Simulation summary

Calculations on gaseous MoCl5(NCO) (name: pentachloro(isocyanato)molybdenum) with G0W0@ωB97X-D3(BJ)//ωB97X-D3(BJ) (remark: not checked against measurements) yield a binding energy of occupied level 1, counted from the highest, with levels of like energy grouped of 10.9 eV, a binding energy of occupied level 2, counted from the highest, with levels of like energy grouped of 11.0 eV, a binding energy of occupied level 3, counted from the highest, with levels of like energy grouped of 11.6 eV, a binding energy of occupied level 4, counted from the highest, with levels of like energy grouped of 11.7 eV, a binding energy of occupied level 5, counted from the highest, with levels of like energy grouped of 11.7 eV and a binding energy of occupied level 6, counted from the highest, with levels of like energy grouped of 12.0 eV.

Calculations on Hf-O bond breaking by H2O in the water-solvated Hf(OH)₃-OHf(OH)₃ cluster model of HfO₂ (no added explicit waters, c(etchant) = 1 mol dm⁻³, via hydrolysis) with ωB97M-V/C-PCM//B3LYP-D4 (remark: this method missed its lab check; the metal has fewer neighbors than in many solids, so may react far more easily than its film; the metal may hold too few waters; ωB97M-V's barriers on metals are below measured ones; forms with a further bridge, which can be much lower, were left out) yield an overall free-energy barrier ΔG‡ (25 °C, largest climb from the reactants or any earlier minimum) of 78.2 kJ mol⁻¹ and a per-bond log10 TST rate (rate in s⁻¹) in water alone at T = 25 °C of -0.9.

Calculations on Bi transport along the Σ11 (113)/[11̄0] symmetric tilt grain boundary in face-centred cubic Rh with r²SCAN (remark: this method missed its lab check) yield a segregation energy referenced to the solute's lowest-energy site in bulk Rh (negative values favor segregation) of -0.51 eV.

With r²SCAN, we obtain for the 12 O atoms (those within 4 Å of the defect) at an O vacancy (charge +2; the missing O was bonded to 2 In and 1 Zn; nearest metals In at 2.1 Å, Zn at 2.2 Å, In at 2.3 Å, Zn at 2.6 Å and Zn at 3.2 Å) in amorphous indium-zinc oxide (1:2 In:Zn) (remark: not checked against measurements; a learned potential made the glass; without the cell's charged background, about 0.2 eV higher per unit of positive charge) a mean initial-state chemical shift in O 1s binding energy with respect to the same sites in the defect-free host of 0.16 eV.

With PBEsol on r2SCAN geometries, we obtain for vacancy-mediated indium diffusion in ZrC [Fm3̄m, no. 225] (on the C sublattice, in a pair with one C vacancy) (remark: the same calculation in r2SCAN missed its lab check) an activation energy for diffusion with a frozen-in vacancy concentration of 3.28 eV.

With PBEsol on r2SCAN+rVV10 geometries, we obtain for perovskite-phase KTaO₃ with Nb occupying 6 of the Ta sites in 8 formula units (single SQS realization, lattice and atoms fully relaxed at zero pressure, Cm, axes apc ≤ bpc ≤ cpc) (remark: not checked against measurements; one mode may be slightly unstable) a mean Born effective charge Z*aa of K of 1.16 e, an average K Born charge Z* parallel to b of 1.16 e, a Born effective charge along c averaged over all K ions of 1.16 e, a mean Born effective charge Z*aa of Nb of 8.21 e, an average Nb Born charge Z* parallel to b of 8.21 e and a Born effective charge along c averaged over all Nb ions of 8.01 e.

With PBEsol ΔSCF on HSE06 geometries, we obtain for an N atom (bonded to 1 H at 1.01 Å and 3 Ga at 1.95 to 1.97 Å; bonded to the added H; 1.2 Å into the GaN from the interface at the Ga face (0001) of GaN) at interstitial H (charge +1; 2.2 Å into the GaN from the interface at the Ga face (0001) of GaN) in a stack of GaN(0001) with an overlayer of Al₂O₃ (remark: atoms' shifts narrowly missed their lab check; one small model of the interface; the glass has partly ordered) a defect-induced shift in the N 1s binding energy of the same atom of 1.12 eV, a N 1s binding-energy shift excluding final-state screening, vs. the same atom with no defect of 0.75 eV and a final-state contribution to the N 1s core-level shift relative to the same atom without the defect of 0.37 eV.

Calculations on a single arsenic adatom on a bare GaAs(110) surface with transition-state theory on rev-vdW-DF2 with r2SCAN+rVV10's prefactor (remark: the same calculation in r2SCAN+rVV10 missed its lab check on barriers; a lower route may have been missed) yield a surface-diffusion hop rate per path, lowest-barrier direction, 25 °C of 0.0010 s⁻¹, a surface-diffusion hop rate per path, lowest-barrier direction, 100 °C of 1.5 s⁻¹, a surface-diffusion hop rate per path, lowest-barrier direction, 250 °C of 5800 s⁻¹ and a surface-diffusion hop rate per path, lowest-barrier direction, 400 °C of 580000 s⁻¹.

With optB88-vdW//rev-vdW-DF2, we obtain for H transfer from adsorbed CH₃CCH₃ to the Mo/Si-terminated tetragonal MoSi₂(110) surface to give CH₃CCH₂* and H* (remark: not checked against measurements) a surface reaction energy ΔE, each adsorbate in its own cell of 0.04 eV.

Calculations on an O atom (bonded to 3 In; 2.80 Å from the defect) at interstitial H (charge -1; as H on metal; nearest metals In at 1.9 Å, In at 2.0 Å, Zn at 2.5 Å, Zn at 2.8 Å and In at 3.0 Å) in amorphous indium-zinc oxide (2:1 In:Zn) with r²SCAN (remark: not checked against measurements; a learned potential made the glass; usually not the lowest form at this charge; without the cell's charged background, about 0.2 eV higher per unit of positive charge; with the core hole its sign may differ) yield an initial-state O 1s core-level binding energy shift relative to the O average in the defect-free film of -0.63 eV and an initial-state O 1s core-level binding energy shift relative to the same atom in the defect-free structure of -0.10 eV.

Calculations on C_O with added H near the a-HfO₂/a-InGa₃Zn₂O₈ interface (6.8 Å from interface 2 on the amorphous InGa₃Zn₂O₈ side) with r²SCAN (remark: one site in one model; the defect moves or rebonds away from this site; an unsure charge correction; the passivant doesn't stay bonded at the defect; includes a wider rearrangement of the stack; not checked against measurements) yield a reaction energy for defect passivation using H₂ molecules as source or sink of atoms, Fermi level at the middle of the amorphous InGa₃Zn₂O₈ band gap (exothermic negative) of -1.23 eV.

With LAK on r2SCAN geometries, we obtain for Br-doped ZnTe (F-43m, 5.6×10²⁰ cm⁻³, 3.12% of Te sites substituted) (periodically arranged neutral impurities, cell dimensions from r2SCAN+rVV10 for the undoped crystal, no spin-orbit interaction) (remark: the same calculation in HSE06 missed its lab check; the sampled k-points may miss some valleys) a m*_opt (electrons) of 0.255 m0 and an unscreened plasma energy ħω_p of 1.73 eV.

Calculations on a Ga atom (bonded to 5 O; 3.01 Å from the defect) at interstitial H (charge -1; as H on metal; nearest metals Ga at 1.6 Å, Ga at 1.8 Å, Ga at 2.8 Å, Ga at 2.8 Å and Ga at 3.0 Å) in amorphous Ga₂O₃ with r²SCAN (remark: not checked against measurements; a learned potential made the glass; usually not the lowest form at this charge; includes a lasting rearrangement of the glass; without the cell's charged background, about 0.2 eV higher per unit of positive charge; with the core hole its sign may differ) yield an initial-state Ga 1s core-level binding energy shift relative to the Ga average in the defect-free film of 0.07 eV and an initial-state Ga 1s core-level binding energy shift relative to the same atom in the defect-free structure of 0.05 eV.

Calculations on a nearest-neighbor N_O–N_O pair in ferroelectric orthorhombic HfO₂ (charge +3, spin 1/2, on the O site with 3 Hf at a mean 2.10 Å and the O site with 4 Hf at a mean 2.18 Å, about C1 symmetry, nucleus: N with 1 N at 1.17 Å and 2 Hf at 2.21 to 2.24 Å, part of the defect, 1.17 Å from the atom with the most spin) with r2SCAN on HSE06 geometries (remark: the electron may be partly the host's own) yield a ¹⁴N nuclear quadrupole coupling constant of 4.49 MHz and a Voronoi spin population of the atom of 0.306 electrons.

Calculations on the Ir_Ti defect in rutile TiO₂ (charge +1, spin 1, about D2h symmetry, nucleus: O with 3 Ti at 1.94 to 1.97 Å, 4.08 Å from the atom with the most spin, mean of 8 alike) with r2SCAN on HSE06 geometries (remark: in a test radical the isotropic part was over 25% off the all-electron value) yield an isotropic ¹⁷O HFCC of -0.57 MHz and an electron–nuclear dipolar coupling constant T for ¹⁷O (A∥ = A_iso + 2T) of -0.50 MHz.

Calculations on the reaction Ti(N(CH3)2)2Cl2(g) + 1/2 [AlCl3]2(g) + 5/2 H2(g) → TiAl(s) + HN(CH3)2(g) + CH3NCH2(g) + 5 HCl(g) with r2SCAN+rVV10//rev-vdW-DF2 (remark: this method missed its lab check, putting depositions too far uphill) yield an E_elec(products) − E_elec(reactants) of 8.22 eV, a Gibbs reaction energy at 200 °C, all gases at 1 bar each of 6.06 eV, a Gibbs reaction energy at 300 °C, all gases at 1 bar each of 5.63 eV and a Gibbs reaction energy at 400 °C, all gases at 1 bar each of 5.20 eV.

Calculations on Al(CH₃CH(CH₂)CH₃)3* + CuI* → Al(CH₃CH(CH₂)CH₃)3I* + Cu* on Al/Cu-terminated η2-CuAl(001), axes b < c < a with rev-vdW-DF2 (remark: this method missed its lab check; a pose with a barely broken bond is lower; only an estimate, as no saddle converged) yield an activation barrier from reactants adsorbed at infinite separation of 0.63 eV.

Calculations on the band of the antisymmetric deformation of CH3 bonded to N (mixed with the umbrella of CH3 bonded to N; the higher in wavenumber of 2 such; 2 modes per cell) at the reacting site before the step NMe2* → NMe* + CH3* (earlier: NMe2 is adsorbed alone) on bare Ru(0001) (1.0 nm² cell) with r2SCAN+rVV10 (remark: not checked against measurements) yield an IR intensity per cell with the field normal to the surface of 4.5 km/mol.

With HSE06, we obtain for near-interface Ga vacancy in a pseudomorphic Al₀.₂₅Ga₀.₇₅N/GaN(0001) heterostructure (4.2 Å into the GaN from interface 2 (N-face (0001̄) GaN against Al₀.₂₅Ga₀.₇₅N), site bonded to 4 N) (remark: one site in one model; the defect moves or rebonds away from this site; a broken-symmetry spin state; this method missed its lab check) an effective Hubbard correlation energy U of the defect at charge +1 of -0.23 eV.

With LAK on r2SCAN geometries, we obtain for an O atom (bonded to 4 Zn; 2.89 Å from the defect) at an O vacancy (charge 0; the missing O was bonded to 1 Ga and 2 Zn; nearest metals Ga at 1.5 Å, Zn at 1.5 Å, Zn at 1.8 Å, Ga at 3.1 Å and Zn at 3.2 Å) in amorphous gallium-zinc oxide (1:5 Ga:Zn) (remark: such values missed their lab check; a learned potential made the glass) a C_Q (e²qQ/h) of ¹⁷O of 3.08 MHz.

Calculations on the etch step (*O)Si(OH)3 + H2O(g) → *OH + Si(OH)4(g) (H2O breaking the last Si-O back bond, with a neighbouring group of the surface as the proton's relay; once the site has reacted with 2 H2O) on α-quartz SiO₂(101̄0) with 7.6 vicinal silanols per nm² (1.31 nm² slab model) with HSE06-D3(BJ)//r2SCAN+rVV10 with a CCSD(T) cluster correction (remark: r2SCAN+rVV10 missed its lab check on barriers) yield a ΔE‡ relative to the adsorbed reactants of 2.14 eV, a transition-state energy minus the sum of the isolated reactant energies of 1.40 eV and a reverse barrier from the adsorbed products of 1.61 eV.

Calculations on aqueous-phase scission of the silicon–nitrogen bond in Si(CH₃)₂(NH₂)-NHSiH₃ (a molecular model for SiCN) by the H₂F₃⁻ ion (with 3 extra explicit water molecules and 1 M etchant, via an associative route) with LC-ωPBE-D3(BJ)/SMD//B3LYP-D4 (remark: this method missed its lab check) yield a complexation free energy at 25 °C (reactant complex minus separated reactants) of -9.4 kJ mol⁻¹, a Gibbs free energy of the first transition state (Si-F bond formation and H transfer) relative to the separated reactants at 25 °C of 14.4 kJ mol⁻¹, a ΔG for forming the first intermediate, an adduct, from the separate reactants at 25 °C of -15.1 kJ mol⁻¹, a Gibbs energy ΔG of transition state 2 (transfer of hydrogen) relative to the infinitely separated reactants at 25 °C of 15.0 kJ mol⁻¹, a ΔG(IM2) relative to isolated reactants (adduct, T = 25 °C) of -10.6 kJ mol⁻¹ and a free energy of the Si–F bond-forming transition state TS3 relative to the isolated reactants at 25 °C of 26.2 kJ mol⁻¹.

With PBEsol with a finer k-mesh on r2SCAN+rVV10 geometries, we obtain for a shorted capacitor of polar (Pca21) Hf0.5Zr0.5O2 (111) between Ir(111) electrodes (6 cation planes thick, ordered alloy, fcc Ir strained to fit the film, abrupt single-domain model, polarization counted from cubic fluorite, with 1/2 O removed and 1/2 N added for each outermost cation at its top interface, polarized toward the top interface) (remark: the same calculation in HSE06 missed its lab check) an n-type Schottky barrier with polarisation pointing away from the interface of 1.80 eV, an n-type Schottky barrier with polarisation pointing towards the interface of 1.49 eV, a Φp (P pointing away from the interface) of 2.21 eV and a φBp at the interface where P points from the film into the electrode of 2.52 eV.

With RPBE, we obtain for Ta self-diffusion along the Σ11 (332)[1-10] symmetric tilt grain boundary in bcc Ta (remark: the same calculation in r2SCAN missed its lab check) an E_f(V_Ta) of 1.59 eV and a formation energy of the Ta self-interstitial atom (SIA) of 2.10 eV.